First-principles data

compound, functional, remark, Ea for hopping along the fast-diffusion direction [eV], second-lowest directional hopping barrier for surface diffusion [eV]
Ti/Mo(211) (single adatom), r2SCAN+rVV10, this method missed its lab check on barriers; the slab's magnetism may be an artefact, 0.401, 2.069